First-principles data

The reaction Si-CH3 + CH3OH → Si-OCH3 + CH4 of one molecule with one Si-CH3 bond in hydrogenated a-SiC containing 42 atom % H (Si₄₀C₄₄H₆₀ supercell) (at one typical 1.86 Å bond of the attacked SiC4 unit, leaving-group C attached to 3 H and 1 Si, its other bonds at 107°, 113° and 114° to this one) was studied in r²SCAN+rVV10 (remark: barely checked against measurements; the glass is a bond-switching model; probably about 0.2 eV too low, to judge by coupled cluster on molecules), where its barrier height ΔE‡ relative to the infinitely separated molecule and glass equals 2.80 eV and its E_act with respect to the molecule's most favorable state next to the bond equals 2.56 eV.

Within r²SCAN+rVV10, a Cl atom (bonded to Hf; accepting an H bond from O) of intact adsorbed HfCp2Cl2 on hydroxylated (-111) surface of monoclinic HfO₂ with 2.3 terminal and 2.3 bridging OH groups per nm² (at a coverage of 0.76/nm²) is found to have a Cl–Hf bond length of 2.58 angstrom, a H···acceptor distance of the hydrogen bond accepted from O of 2.24 angstrom and a z coordinate relative to the highest non-hydrogen atom of the slab without adsorbate of 2.2 angstrom.

[Sn(C₂H₄NO₂)(OH)(H₂O)] in aqueous solution (seesaw, singlet, ligand bound by 1 amine N and 1 carboxyl O; ligand, in any protonation state: glycinate) was studied in ωB97M-V/SMD//B3LYP-D4 with 12 explicit outer waters, where its total charge on the outer waters from IAO population analysis equals -0.12 e.

Bi on Al's site in MgAl2O4 spinel (Fd-3m) was studied in DD-RSH-CAM (remark: a further charge may be stable), where its upper limit of the stable charge-state range equals 2 e and its lowest stable charge state equals -4 e.

Ru at the Si position in 3C-SiC (3C polytype, charge +1, spin 1/2, about D2d symmetry, nucleus: C with 3 Si at 1.90 to 1.92 Å and 1 Ru at 1.96 Å, 1.96 Å from the atom with the most spin, mean of 4 alike) was studied in r²SCAN on HSE06 geometries (remark: in a test radical the isotropic part was over 25% off the all-electron value), where its isotropic HFCC for ¹³C equals -5.56 MHz and its b(¹³C) (where A∥ = a + 2b) equals 4.16 MHz.

Within r²SCAN+rVV10, GaMe3 adsorbed on GaN(0001), with three F for every four top Ga atoms (undissociated, 0.95 molecules/nm²) (remark: the slab has an unscreened polarization field; at best metastable, as a reacted form is lower in r2SCAN+rVV10; a bond of the surface opens) is found to have a shortest adsorbate–surface C–Ga distance of 2.06 angstrom, a shortest adsorbate–surface Ga–F distance of 1.89 angstrom, a largest Ga-C bond length change upon adsorption of 0.153 angstrom and a largest C-H bond length change upon adsorption of 0.024 angstrom.

MgZnO₂ in space group Pmc2₁ doped to 1.3×10²¹ cm⁻³ with In on the Zn sublattice (6.25% of sites) (chemically ordered alloy, periodic neutral impurities, r2SCAN lattice of the undoped host, spin-orbit coupling neglected) was studied in TASK on r²SCAN geometries (remark: the same calculation in HSE06 missed its lab check), where its Fermi energy EF above the valence-band maximum (VBM) equals 4.354 eV and its increase in the optical gap ΔEg,opt equals 0.587 eV.

an O vacancy with added H and Cl near the interface of Si4O5N2 on Si(001) (depth in a-Si₄O₅N₂ = 0.3 Å, relative to interface 1) was studied in HSE06 (remark: one site in one model; its depth differs with its charge; not checked against measurements), where its passivation energy relative to molecular H₂ and Cl₂, EF at Si mid-gap, negative when exothermic equals -1.56 eV and its passivation reaction energy (negative if exothermic) from HCl (Fermi level at mid-gap of Si) equals -0.58 eV.

the gas-phase reaction of HfCl₄ with CH₃C(O)OH to form Hf(CH₃C(O)O)Cl₃ by proton transfer and HCl elimination was studied in ωB97X-D3(BJ), where its Hf–Cl interatomic distance for the bond that reacts in the first reactant equals 2.31 angstrom, its Mayer bond order of the reacting Hf-Cl bond in the first reactant equals 1.17, its q_Hirshfeld(Hf) in the first reactant equals 0.66 e, its bond distance d(H–O) (reactant 2, reacting bond) equals 0.97 angstrom and its second-reactant Mayer bond order for the H–O bond that undergoes reaction equals 0.95.

N on O's site next to N on O's site in cubic Sc2O3 (Ia-3) (in its lowest form at each charge) was studied in DD-r²SCAN (remark: the supercell may bias an open shell's anisotropy; not checked against measurements), where its lowest principal value of the force dipole tensor at defect charge q = +3, Fermi level at the top of the valence band (positive when it dilates the crystal) equals 8.1 eV, its elastic dipole P_mid (intermediate eigenvalue, positive for outward expansion of the crystal), charge +3, EF = VBM equals 15.2 eV and its highest elastic dipole principal value for the defect with charge +3, Fermi level at the top of the valence band (expansion positive) equals 18.2 eV.

gaseous MgCpCl (name: chloro(cyclopentadienyl)magnesium) was studied in binary-encounter-Bethe (BEB) theory on Hartree-Fock orbitals with an ωB97M-V threshold (remark: this method missed its lab check), where its total electron-impact ionization cross section at the peak equals 16.0 Å².

Within r2SCAN, Ar at the coincidence interface of Mo(110) with bcc Ta(110) (substituting on the most open Mo site, one solute atom per 0.63 nm², matched at 9:8 surface cells, rotated by 19.5°, Ta strained by 1.1% and 1.1%) (remark: not checked against measurements; an idealized interface, with no sites tried inside the Ta; an atom of the conductor has entered the other material) is found to have a solute binding energy relative to a substitutional site in bulk Mo, negative if bound of -1.36 eV.